Compound	Space group	Functional	Nearest-neighbour Cu–Br distance [angstrom]	Nearest-neighbour Cs–Br distance [angstrom]
Cs2CuBr4	Pnma, orthorhombic	r2SCAN+U+rVV10	2.36	3.58